Simulation summary

PBEsol run on tetragonal N2TiZr in P4/mmm, +1% biaxial strain in the (110) plane finished: strain normal to the (110) plane = -0.366 %
PBE run on TeSe2 in P43212, +1% biaxial strain in the (110) plane finished: strain normal to the (110) plane = -0.334 %
PBEsol run on HfSnSi2O8 in I-4m2, +2% biaxial strain in the (110) plane finished: strain normal to the (110) plane = -2.360 %
PBEsol run on tetragonal As7In8P in I-42m, +0.75% biaxial strain in the (110) plane finished: strain normal to the (110) plane = -0.571 %